Simulation summary

monoclinic AgCuFeF6 [C2/c] / r²SCAN+U / mean Bader charge (Ag) 0.86 e / mean Bader charge (Cu) 1.45 e / mean Bader charge (Fe) 2.12 e / mean Bader charge (F) -0.74 e
Hf2Rh5Au [Pbam] / r2SCAN meta-GGA / mean Bader charge (Hf) 1.81 e / mean Bader charge (Rh) -0.57 e / mean Bader charge (Au) -0.77 e
monoclinic LaBiSe3 [P2_1/m] / r²SCAN+rVV10 / mean Bader charge (La) 1.84 e / mean Bader charge (Bi) 1.18 e / mean Bader charge (Se) -1.00 e
monoclinic CsMgTiI6 [C2] / r²SCAN+U+rVV10 / mean Bader charge (Cs) 0.85 e / mean Bader charge (Mg) 1.68 e / mean Bader charge (Ti) 1.66 e / mean Bader charge (I) -0.70 e
tetragonal CaMg6NiO8 [P4/mmm] / r²SCAN+U / mean Bader charge (Ca) 1.47 e / mean Bader charge (Mg) 1.75 e / mean Bader charge (Ni) 1.24 e / mean Bader charge (O) -1.65 e
orthorhombic K4Zn2GeSi [Amm2] / r2SCAN meta-GGA / mean Bader charge (K) 0.73 e / mean Bader charge (Zn) -0.24 e / mean Bader charge (Ge) -1.27 e / mean Bader charge (Si) -1.17 e
tetragonal Y5Al3C4 [P4/mbm] / r2SCAN meta-GGA / mean Bader charge (Y) 1.69 e / mean Bader charge (Al) 0.65 e / mean Bader charge (C) -2.60 e
orthorhombic Sc7Au2Se2 [Imm2] / r2SCAN meta-GGA / mean Bader charge (Sc) 1.35 e / mean Bader charge (Au) -3.00 e / mean Bader charge (Se) -1.72 e
monoclinic Co4PdS8 [C2/m] / r2SCAN meta-GGA / mean Bader charge (Co) 0.79 e / mean Bader charge (Pd) 0.53 e / mean Bader charge (S) -0.46 e
tetragonal Rb2CuBrF6 [I4/mmm] / r2SCAN meta-GGA / mean Bader charge (Rb) 0.93 e / mean Bader charge (Cu) 1.54 e / mean Bader charge (Br) 0.59 e / mean Bader charge (F) -0.66 e
monoclinic CrTi2S4 [C2/m] / r2SCAN meta-GGA / mean Bader charge (Cr) 1.25 e / mean Bader charge (Ti) 1.69 e / mean Bader charge (S) -1.16 e
monoclinic NH4V3O8 [P2_1/m] / r²SCAN+rVV10 / mean Bader charge (N) -1.15 e / mean Bader charge (H) 0.50 e / mean Bader charge (V) 2.29 e / mean Bader charge (O) -0.97 e